First-principles data

RPBE on rescaled r²SCAN geometries gives an isolated 1.1 nm thick (100) slab of cubic Mo (molybdenum) in Im-3m, No. 229 (7 atomic layers, with 10.1 F atoms/nm² adsorbed in an ordered layer on the top face, 300 K, current along [011]) (remark: not checked against measurements; for the clean film: functionals differ widely on its moments) a ratio to the clean film's ballistic conductance (along the same crystal direction) of 0.790.
a collision-limit estimate on CCSD(T)//PBE0-D3(BJ) predicts that the gas-phase reaction Sn(CF3)Cl3 → SnCl3 + CF3 (remark: not checked against measurements) has a log10 of an upper bound on the high-pressure rate constant in s⁻¹ (200 °C) of -7.2, a log10 of an upper bound on the high-pressure rate constant in s⁻¹ (300 °C) of -2.6 and a log10 of an upper bound on the high-pressure rate constant in s⁻¹ (400 °C) of 0.7.
r2SCAN meta-GGA gives an In atom (bonded to 4 O; to 5 O without the defect; 1.69 Å from the defect) at an O vacancy (charge +2; the missing O was bonded to 1 In, 1 Ga and 1 Zn; nearest metals In at 1.7 Å, Zn at 2.1 Å, Zn at 3.0 Å, Ga at 3.1 Å and Ga at 3.4 Å) in amorphous-phase InGaZnO₄ (remark: such values missed their lab check, which had only other elements; a learned potential made the glass; includes a lasting rearrangement of the glass) a quadrupole coupling C_Q of ¹¹⁵In of -322 MHz and a field-gradient asymmetry η of 0.58.
r²SCAN-D4//ωB97X-D3(BJ) predicts that the gas-phase dissociative ionization e⁻ + SnH2(NMe2) → SnH(NMe2) + H⁺ + 2 e⁻ (remark: not checked against measurements) has a thermochemical threshold energy at 0 K of 15.20 eV.
harmonic transition-state theory on optB88-vdW//rev-vdW-DF2 gives decomposition of surface-bound CH₂NH₂ to CHNH₂* and H* on Ru/Si-terminated CsCl-type RuSi (110) (remark: the same calculation in rev-vdW-DF2 missed its lab check on barriers) a log10 of the forward rate constant in s⁻¹ (200 °C) of 5.1, a log10 of the forward rate constant in s⁻¹ (300 °C) of 6.3, a log10 of the forward rate constant in s⁻¹ (400 °C) of 7.3 and a log10 of the backward rate constant in s⁻¹ (300 °C, per site at unit coverages) of 6.9.
harmonic transition-state theory on RPBE//rev-vdW-DF2 predicts that PF₂* ⟶ PF* + F* at the Ni-terminated (100) facet of δ-phase Ni₂Si (lattice constants b < a < c) has a log10 of the forward rate constant in s⁻¹ (200 °C) of 1.8, a log10 of the forward rate constant in s⁻¹ (300 °C) of 3.7, a log10 of the forward rate constant in s⁻¹ (400 °C) of 5.0 and a log10 of the backward rate constant in s⁻¹ (300 °C, per site at unit coverages) of 2.3.
HSE06 hybrid DFT gives Cr-doped, O-deficient tetragonal HfO₂ (P42/nmc) with Cr on 12.5% of cation sites and compensating vacancies on 3.12% of O sites (stress-free, one quasi-random Hf28Cr4O62 cell) (remark: not checked against measurements; the tetragonal cell is distorted, and is tetragonal only on average) a mean optical permittivity of 4.48.
r²SCAN + spin-orbit coupling gives orthorhombic Ca₂MgPt₂ in Immm, No. 71 (remark: not checked against measurements) a product ρλ of resistivity and mean free path (constant mean free path, along a) of 13.9 ×10⁻¹⁶ Ω m², a product ρλ of resistivity and mean free path (constant mean free path, along b) of 14.0 ×10⁻¹⁶ Ω m², a product ρλ of resistivity and mean free path (constant mean free path, along c) of 21.2 ×10⁻¹⁶ Ω m² and a product ρλ of resistivity and mean free path (constant mean free path, averaged over directions) of 15.7 ×10⁻¹⁶ Ω m².
rev-vdW-DF2//r²SCAN+rVV10 predicts that the reaction Al* + F* + SiI4(g) → AlI* + SiFI3(g) at a top Al atom (originally bonded to 5 F) on α-AlF3(01-12) at its fivefold site (1.92 nm² cell) (remark: not checked against measurements; a state may be metastable) has a reaction energy of the ligand's uptake of 0.50 eV.
transition-state theory on rev-vdW-DF2//r²SCAN+rVV10 gives MoF6 adsorbed on a-Si₃N₄ with an areal density of 4.3 per nm² for NH₂ and 4.3 per nm² for NH (1.16 nm² cell, gas at 10 Pa) (remark: not checked against measurements; one patch of a glass that a learned potential made; the slab has a lower form) a log10 of the equilibrium fractional coverage by the intact molecule, ignoring reactions (250 °C) of -5.5.
LC-ωPBE-D3(BJ)/SMD//B3LYP-D4 predicts that attack by H₂O₂, with retention of its O–O bond, that ruptures the Zr–O bond of a Zr(OH)₂F-OZr(OH)₃ cluster representing ZrO₂ in aqueous medium (3 further explicit waters, etchant at 1 mol/L, a path on which the metal first binds the new group) (remark: this method missed its lab check; the change with temperature is unreliable; a lower path may exist; the metal has fewer neighbors than in many solids, so may react far more easily than its film; the metal may hold too few waters; ωB97M-V's barriers on metals are below measured ones; forms with a further bridge, which can be much lower, were left out) has a log10 of the Eyring rate per bond in s⁻¹ (80 °C, 1 mol/L of etchant) of -1.6.
HSE06 hybrid DFT predicts that B_Si–Coᵢ in Si (silicon) (charge 0, spin 1, about C3v symmetry, nucleus: Si with 4 Si at 2.36 to 2.39 Å and 1 Co at 2.79 Å, 2.79 Å from the atom with the most spin, mean of 3 alike) (remark: the isotropic part lacks core polarization) has a principal ²⁹Si hyperfine value (smallest in size) of -10.5 MHz, a principal ²⁹Si hyperfine value (middle in size) of -11.4 MHz and a principal ²⁹Si hyperfine value (largest in size) of -13.6 MHz.
transition-state theory on rev-vdW-DF2//r²SCAN+rVV10 predicts that the reaction [C6H6N]* + Hf(MeCp)2Me2 → Me* + [C6H6N]Hf(MeCp)2Me (Hf(MeCp)2Me2 = dimethylbis(methylcyclopentadienyl)hafnium) at a full inhibitor layer of aniline (bound by aniline + OH* → C6H6N* + H2O; 4.2 per nm²), less one molecule per cell, on amorphous HfO2 with 6.7 OH per nm² (1.19 nm² cell, gas at 10 Pa) (remark: not checked against measurements; from a constrained structure, not a true saddle; one patch of a glass that a learned potential made; with estimated vibrations) has a log10 of the net rate per site in s⁻¹, ignoring competing reactions (150 °C) of -17.8, a log10 of the net rate per site in s⁻¹, ignoring competing reactions (250 °C) of -15.0 and a log10 of the net rate per site in s⁻¹, ignoring competing reactions (350 °C) of -13.1.
LAK on r²SCAN geometries gives 3C-SiC (F-43m) with Bi on 1.56% of the C sites (7.6×10²⁰ cm⁻³) (periodic array of neutral dopants, at the undoped r2SCAN lattice, no spin-orbit coupling) (remark: not checked against measurements; the valence band edge is ill-defined) a calculated mean energy of the second-lowest impurity band in the gap (above the valence band edge) of 0.45 eV, a calculated bottom of the second-lowest impurity band in the gap (above the valence band edge) of 0.27 eV, a calculated top of the second-lowest impurity band in the gap (above the valence band edge) of 0.61 eV, a filling of the second-lowest impurity band in the gap of 100 %, a share on Bi of the second-lowest impurity band in the gap of 27 % and a share on Bi's neighbors of the second-lowest impurity band in the gap of 14 %.
RPBE on r²SCAN geometries predicts that the Co_Mo defect in orthorhombic MoN (molybdenum mononitride) in Pnma, No. 62 (remark: not checked against measurements; the perfect host can distort, which makes this less sure) has a solution energy (against bulk Co and bulk Mo) of 1.36 eV.
r²SCAN+rVV10//rev-vdW-DF2 gives the reaction 13 NiSi(s) + Ni(CO)4(g) → 7 Ni2Si(s) + 2 SiO2(s) + 4 SiC(s) (remark: this method missed its lab check, putting depositions too far uphill) an electronic reaction energy of -14.28 eV, a reaction free energy with each gas at 1 bar (200 °C) of -12.54 eV, a reaction free energy with each gas at 1 bar (300 °C) of -12.20 eV and a reaction free energy with each gas at 1 bar (400 °C) of -11.85 eV.
ωB97M-V//ωB97X-D3(BJ) gives the gas-phase dissociation GeF(OH)2 → Ge(OH)2 + F (remark: not checked against measurements) a bond dissociation energy at 0 K of 3.04 eV.
r²SCAN+rVV10 predicts that a surface Ti atom (bonded to 6 O; 1.1 Å below the surface's top heavy atom; one of 6 alike) of clean (110) face of TiO₂ in the rutile structure has a shortest bond length Ti-O of 1.82 Å and a longest bond length Ti-O of 2.09 Å.
GGA-PBEsol predicts that B2 AgSc (r2SCAN structure) has a mean Fermi velocity of 5.16 ×10⁵ m/s.
rev-vdW-DF2 predicts that the reaction COOH* → CO2* + H* on Sc/Si-terminated ScSi(010) (axes c < a < b) has a O-H distance in the transition state (breaking bond) of 1.26 Å, a magnitude of the transition state's imaginary frequency (rigid slab) of 1390 cm-1, a net Bader charge on the adsorbate in the transition state of -1.19 e and a zero-point correction to the forward barrier of -0.20 eV.
r²SCAN+rVV10 predicts that initially bare W(110), after adsorbing 28.3 F per nm² (0.85 nm² cell) (remark: a rebuilt layer, which a real surface needn't reach) has a mean Bader charge before the modification (surface W bonded to 3 F of the added atoms) of -0.07 e, a mean Bader charge after the modification (surface W bonded to 3 F of the added atoms) of 0.81 e, a mean length of the intact back bonds to W before the modification (surface W bonded to 3 F of the added atoms) of 2.715 Å and a mean length of the intact back bonds to W after the modification (surface W bonded to 3 F of the added atoms) of 2.732 Å.
rev-vdW-DF2 predicts that the reaction CNH2* → CNH* + H* on Si/Ti-terminated Ti5Si3(0001) (remark: the program warned about an electronic state; the barrier may be too low, as DFT didn't follow the whole path) has a N-H distance in the transition state (breaking bond) of 1.39 Å, a magnitude of the transition state's imaginary frequency (rigid slab) of 912 cm-1, a net Bader charge on the adsorbate in the transition state of -1.36 e and a zero-point correction to the forward barrier of -0.24 eV.
r2SCAN meta-GGA predicts that held-flat layered hexagonal Al₀.₈₃Sc₀.₁₇N with 12.5% O substituting on the anion sublattice and 4.17% charge-compensating vacancies on the cation sublattice (stress-free, one quasi-random Al38Sc8N42O6 cell) (remark: not checked against measurements) has an energy relative to the wurtzite phase of 135.8 meV per formula unit.
HSE06 hybrid DFT predicts that As_Ga–Hᵢ in GaAs (gallium arsenide) (in its lowest form at each charge) has a transition level above valence band (+1/-1) of 1.09 eV, a pressure coefficient of the transition level's height above the valence band (+1/-1) of 8 meV/GPa and a pressure coefficient of the transition level's depth below the conduction band (+1/-1) of 110 meV/GPa.
rev-vdW-DF2 on r²SCAN+rVV10 geometries predicts that one Sb atom on free-standing monolayer 1H-WSe2 with one W vacancy (remark: not checked against measurements; a trap on the path costs more to leave; from below, a trap on the path costs more to leave; assumes that the spin changes freely; leaving the opening costs more) has a barrier to pass through the sheet from where it lands (from above) of 1.15 eV and a barrier to pass through the sheet from where it lands (from below) of 1.15 eV.
rev-vdW-DF2 predicts that SiIN(C(CH3)(NCH3))(CH3) adsorbed on Co/Si-terminated CoSi(100) (remark: this method missed its lab check; an adsorbate has partly split; close to its periodic image, so may depend on the cell's size) has a formation energy (against CH4(g), NH3(g), SiH4(g), HI(g) and H2(g)) of 0.85 eV.
HSE06 hybrid DFT predicts that hexagonal Ge₃Y₅ in P6₃/mcm, No. 193 (r2SCAN structure) has a product ρλ of resistivity and mean free path (constant mean free path, along a) of 52.0 ×10⁻¹⁶ Ω m², a product ρλ of resistivity and mean free path (constant mean free path, along c) of 32.7 ×10⁻¹⁶ Ω m² and a product ρλ of resistivity and mean free path (constant mean free path, from the conductivity's mean over directions) of 43.4 ×10⁻¹⁶ Ω m².
LAK on r²SCAN geometries predicts that a Zn atom (bonded to 4 O; 2.52 Å from the defect) at interstitial H (charge -1; as H on metal; nearest metals Ga at 1.6 Å, Ga at 2.4 Å, In at 2.4 Å, Zn at 2.5 Å and Zn at 3.2 Å) in amorphous 1:1:2 indium-gallium-zinc oxide (remark: such values missed their lab check; a learned potential made the glass; usually not the lowest form at this charge) has a quadrupole coupling C_Q of ⁶⁷Zn of -17.9 MHz.
PBE0-D3(BJ)/SMD//B3LYP-D4 with 12 explicit outer waters predicts that the complexation reaction [ScF₃(H₂O)₃] + F⁻ ⇌ [ScF₄(H₂O)₂]⁻ + H₂O in aqueous solution (remark: the same calculation in ωB97M-V/SMD missed its lab check; the method's mean absolute error on like measurements is 2.2 log units) has a log10 of the binding constant at 25 °C of 4.8.
ωB97M-V//ωB97X-D3(BJ) predicts that gaseous TiF3(OH) (name: trifluoro(hydroxo)titanium) has a change in the cation's energy on relaxing from the neutral's geometry of -1.03 eV and a change in the anion's energy on relaxing from the neutral's geometry of -0.97 eV.
PBEsol on r²SCAN+rVV10 geometries predicts that a shorted capacitor of tetragonal (P4mm) PbTiO3 (001) between Pt(001) electrodes (17 cation planes thick, ending in PbO, fcc Pt strained to fit the film, abrupt single-domain model, with Sr in place of all the outermost cations at its top interface, at the top electrode) (remark: the same calculation in r2SCAN+rVV10 missed its lab check; carriers spilled into the film in r2SCAN+rVV10, so barriers and fields reflect a pinned band edge, not the interface; includes any change in the interface's bonding) has a change in the electron barrier on polarization switching (pointing away from the electrode minus toward it) of 1.63 eV.
optB88-vdW//rev-vdW-DF2 predicts that the SiH* adlayer on TiSi(210) (Si termination, b < c < a) (0.97 nm² cell) (remark: not checked against measurements) has a mean formation energy per adsorbate (1.0 per nm², against SiH4(g) and H2(g)) of -0.07 eV, a mean formation energy per adsorbate (4.1 per nm², against SiH4(g) and H2(g)) of -0.35 eV, a mean formation energy per adsorbate (6.2 per nm², against SiH4(g) and H2(g)) of -0.33 eV, a mean formation energy per adsorbate (8.2 per nm², against SiH4(g) and H2(g)) of -0.33 eV, a mean formation energy per adsorbate (10.3 per nm², against SiH4(g) and H2(g)) of -0.30 eV and a mean formation energy per adsorbate (12.3 per nm², against SiH4(g) and H2(g)) of -0.24 eV.